aqueous [InCl2(H2O)4]⁺, octahedral, singlet by B3LYP-D4/C-PCM with no outer waters => interatomic distance between bonded indium and chlorine atoms 2.432 Å, shortest indium–water bond length 2.268 Å, greatest indium–oxygen bond length to an aqua ligand 2.277 Å